Simulation summary

L12 Pd3Cu by PBEsol → mean density of states in a window of roughly ±0.4 eV centred on EF 0.947 states/eV per atom
Sr2SnGe2 (P4/mbm) by r²SCAN → mean density of states in a window of roughly ±0.4 eV centred on EF 0.422 states/eV per atom
Sr2Zn4Ga3Ge (No. 21), neutral antisite gallium on the zinc sublattice (site 3 of 3), 30-atom simulation cell by HSE06 → mean density of states in a window of roughly ±0.4 eV centred on EF 0.290 states/eV per atom
ZnOsF6 (R-3) by PBEsol → mean density of states in a window of roughly ±0.4 eV centred on EF 0.494 states/eV per atom, spin polarization P close to the Fermi level -99.22 %, maximum atom-resolved spin moment 1.151 μ_B
YAgAl (No. 157) by HSE06 → mean density of states in a window of roughly ±0.4 eV centred on EF 0.454 states/eV per atom
B20 NiSi (P213), Be substituting for Si, 25% Be by SCAN → mean density of states in a window of roughly ±0.4 eV centred on EF 0.299 states/eV per atom
Pb3PdO4 (No. 139) by WC → mean density of states in a window of roughly ±0.4 eV centred on EF 0.076 states/eV per atom
HfW4O12 (No. 139) by SG4 → mean density of states in a window of roughly ±0.4 eV centred on EF 0.286 states/eV per atom
Sc2Se (No. 194) by MS0 → mean density of states in a window of roughly ±0.4 eV centred on EF 1.224 states/eV per atom
TiMoAl4 (I-4m2) by r²SCAN+SOC → mean density of states in a window of roughly ±0.4 eV centred on EF 0.569 states/eV per atom
AuBi2As (No. 160), substitutional lead on the arsenic site, 1 out of 7 by SCAN → mean density of states in a window of roughly ±0.4 eV centred on EF 0.442 states/eV per atom
FePd2Ni (P2/m), neutral Ni-on-Pd antisite (next to 4 Fe, 2 Ni and 6 Pd), 32-atom cell by EV93 → mean density of states in a window of roughly ±0.4 eV centred on EF 0.959 states/eV per atom, spin polarization P close to the Fermi level -64.71 %, net μ_spin per cell 34.56 μ_B, maximum atom-resolved spin moment 3.102 μ_B